{"compound": "SrAlH4I", "space_group": "C2/m", "method": "r2SCAN shifted to the HSE06 gap", "long-wavelength refractive index": 1.88, "ε_inf": 3.55, "n(589 nm)": 1.94, "long-wavelength refractive-index anisotropy": 0.020, "589 nm birefringence": 0.025, "νd": 24}